Computed values

Task: estimate the DFT-HSE06 result for Ag2CrO2 in P-3m1, No. 164 (remark: without LO-TO splitting).
Answer: highest optical phonon frequency at Γ 598 1/cm

Task: estimate the DFT-r2SCAN result for HfRuIrAl in F-43m, No. 216 (+2% [111] uniaxial strain) (remark: without LO-TO splitting).
Answer: highest optical phonon frequency at Γ 289 1/cm

Task: estimate the DFT-PBEsol result for RbLiHgF6 in P312, No. 149 (remark: without LO-TO splitting).
Answer: highest optical phonon frequency at Γ 452 1/cm

Q: What does DFT-r2SCAN give for CsBa2O6At in R-3, No. 148 (remark: without LO-TO splitting)?
A: The highest optical phonon frequency at Γ is 643 1/cm.

Q: What does EAM (force field) give for Fe3PtPd2 in Cmmm, No. 65 (remark: without LO-TO splitting)?
A: The highest optical phonon frequency at Γ is 246 1/cm.

Task: estimate the DFT-PBEsol result for MgCo2Al3 in P4/mmm, No. 123 (remark: without LO-TO splitting).
Answer: highest optical phonon frequency at Γ 375 1/cm

Task: estimate the DFT-r2SCAN result for La3YS6 in P3m1, No. 156 (remark: without LO-TO splitting).
Answer: highest optical phonon frequency at Γ 292 1/cm

Q: What does PET-OMat-S (machine-learned potential) give for Zr3Co4Ge4 in Immm, No. 71 (-1.6% (001) biaxial strain) (remark: without LO-TO splitting)?
A: The highest optical phonon frequency at Γ is 312 1/cm.

Task: estimate the rVV10 result for Ga4TeS3 in P3m1, No. 156 (-2.25% biaxial strain parallel to (0001), zero out-of-plane strain) (remark: without LO-TO splitting).
Answer: highest optical phonon frequency at Γ 332 1/cm

Q: What does SOGGA give for MgLa2ZrO6 in R-3 (remark: without LO-TO splitting)?
A: The highest optical phonon frequency at Γ is 700 1/cm.

Q: What does PET-OMat-S (machine-learned potential) give for BaSrZnN2 in I4mm (remark: without LO-TO splitting)?
A: The highest optical phonon frequency at Γ is 648 1/cm.

Task: estimate the DFT-HSE06 result for CsNaMg2Sb2 in P-3m1, No. 164 (lattice parameters set to CsNaCd2Sb2 values) (remark: without LO-TO splitting).
Answer: highest optical phonon frequency at Γ 262 1/cm

Task: estimate the DFT-r2SCAN result for ZrSc7As4 in I-42m, No. 121 (remark: without LO-TO splitting).
Answer: highest optical phonon frequency at Γ 312 1/cm

Task: estimate the DFT-HSE06 result for BeZn3TeS3 in R3m, No. 160 (remark: without LO-TO splitting).
Answer: highest optical phonon frequency at Γ 503 1/cm

Q: What does DFT-PBEsol give for W2ZrTiN4 in P3m1, No. 156 (remark: without LO-TO splitting)?
A: The highest optical phonon frequency at Γ is 667 1/cm.

Task: estimate the BLYP result for Mn2B (dimanganese boride) in I4/mcm, No. 140 (remark: without LO-TO splitting).
Answer: highest optical phonon frequency at Γ 573 1/cm

Task: estimate the DFT-PBEsol result for InAl2N3 in P3m1, No. 156 (remark: without LO-TO splitting).
Answer: highest optical phonon frequency at Γ 817 1/cm

Task: estimate the DFT-r2SCAN result for SrW2O6 in C2/m, No. 12 (-0.5% (001) biaxial strain) (remark: without LO-TO splitting).
Answer: highest optical phonon frequency at Γ 781 1/cm

Task: estimate the DFT-PBEsol result for Cs2Mg2PAs in P4mm, No. 99 (remark: without LO-TO splitting).
Answer: highest optical phonon frequency at Γ 308 1/cm

Q: What does DFT-r2SCAN give for Cs2V2Br5Cl in Amm2, No. 38 (remark: not the ground state; without LO-TO splitting)?
A: The highest optical phonon frequency at Γ is 287 1/cm.

Task: estimate the PET-MAD-S 1.6 (machine-learned potential) result for Ga2AlP2Sb in P3m1, No. 156 (remark: without LO-TO splitting).
Answer: highest optical phonon frequency at Γ 427 1/cm

Task: estimate the PET-OMat-S (machine-learned potential) result for L21 MnCo2Ti (remark: without LO-TO splitting).
Answer: highest optical phonon frequency at Γ 253 1/cm

Task: estimate the DFT-r2SCAN result for RuNiZnGa in F-43m, No. 216 (remark: without LO-TO splitting).
Answer: highest optical phonon frequency at Γ 237 1/cm

Q: What does DFT-PBEsol give for MgLa2HfO6 in R-3, No. 148 (remark: without LO-TO splitting)?
A: The highest optical phonon frequency at Γ is 715 1/cm.

Task: estimate the r2SCAN+D3(BJ) result for SeTe2 in P1, No. 1 (-0.5% (001) biaxial strain) (remark: without LO-TO splitting).
Answer: highest optical phonon frequency at Γ 176 1/cm

Task: estimate the PET-OMat-S (machine-learned potential) result for Mn5Hg2S6Se in Imm2, No. 44 (remark: not the ground state; without LO-TO splitting).
Answer: highest optical phonon frequency at Γ 280 1/cm

Q: What does DFT-PBEsol give for CsAgAsCl6 in C2, No. 5 (remark: without LO-TO splitting)?
A: The highest optical phonon frequency at Γ is 286 1/cm.

Task: estimate the B3LYP result for CdAl2O4 (cadmium aluminate) in P-42m, No. 111 (remark: without LO-TO splitting).
Answer: highest optical phonon frequency at Γ 718 1/cm

Task: estimate the PET-OMat-S (machine-learned potential) result for Mg2Cu3S4Te in R3m, No. 160 (ε = +3% along [0001], all other strain components zero) (remark: without LO-TO splitting).
Answer: highest optical phonon frequency at Γ 385 1/cm

Q: What does PET-OMat-S (machine-learned potential) give for Ti2NiAl3 in R-3m, No. 166 (lattice parameters set to Ti2PdAl3 values) (remark: without LO-TO splitting)?
A: The highest optical phonon frequency at Γ is 485 1/cm.

Q: What does rVV10 give for TiSe2 (titanium diselenide) in P63mc, No. 186 (-0.8% (0001) biaxial strain) (remark: without LO-TO splitting)?
A: The highest optical phonon frequency at Γ is 296 1/cm.

Task: estimate the PET-OMat-S (machine-learned potential) result for Cu3TaS2Te2 in Cmm2, No. 35 (remark: without LO-TO splitting).
Answer: highest optical phonon frequency at Γ 390 1/cm